Calculated properties

| formula | case | theory | remark | result |
|---|---|---|---|---|
| Si-terminated bare CoSi$_{2}$(111) surface (outermost trilayer Si-Co-Si) | F atom (in CF; bonded to C) of reacted CF2 (split into CF (on Co and Si) and F (on Si)), coverage 0.91 per nm² | PBEsol ΔSCF on r2SCAN+rVV10 geometries | its lab check passed, but had no case like this; other products may be lower | core-level F 1s binding energy (from the Fermi level, calibrated to one measured line) 684.82 eV |
| the aqueous equilibrium [NbF5(OH)]⁻ + HF ⇌ [NbF6]⁻ + H2O | - | LC-ωPBE-D3(BJ)/SMD//B3LYP-D4 with no outer waters | not checked against measurements, and ωB97M-V/SMD's mean absolute error on binding constants is 8.1 log units | log10 of the equilibrium constant at 25 °C 7.3 |